{"formula": "magnesium indium gallium sulfide (MgInGaS4)", "sg": "I-4", "xc": "r²SCAN+rVV10", "calculated band gap [eV]": 2.8}